At the r²SCAN level, ordered Re-for-Mo substitution (1 per 16 Mo sites) in molybdenum in Im$\bar{3}$m (neutral Mo15Re cell of symmetry Pm-3m) shows an average lattice constant a (per host unit cell) of 3.147 angstrom.

At the GGA-PBEsol level, an ordered alloy with Ir on 1 of 8 Ti sites in TiN in Fm-3m (neutral Ti7IrN8 cell of symmetry Fm-3m) shows an average lattice constant a (per host unit cell) of 4.223 angstrom.

According to GGA-PBEsol, ordered Pb-for-Cu substitution (1 per 16 Cu sites) in copper in Fm$\bar{3}$m (neutral Cu15Pb cell of symmetry Im-3m) has an average lattice constant a (per host unit cell) of 3.651 angstrom.

According to r²SCAN, ordered As-for-Ru substitution (1 per 16 Ru sites) in elemental ruthenium in P6$_{3}$/mmc (neutral Ru15As cell of symmetry P-6m2) has an average lattice constant a (per host unit cell) of 2.710 angstrom and a mean c lattice constant per host cell of 4.267 angstrom.